{"compound": "ordered Ba₁.₅Sr₀.₅NiH₄", "space_group": "Amm2", "method": "r2SCAN meta-GGA", "energy of mixing from Sr2NiH4 and Ba2NiH4 in the I4/mmm structure [meV/atom]": 5.816}